Simulation summary

| formula | symmetry | case | functional | displacement of surface tellurium atoms away from the middle of the slab [Å] |
|---|---|---|---|---|
| tetragonal Sc<sub>5</sub>SiTe<sub>4</sub> | I4/m, #87 | (110) surface plane, Te-terminated, with Sc and Te beneath | DFT-r2SCAN | 0.14 |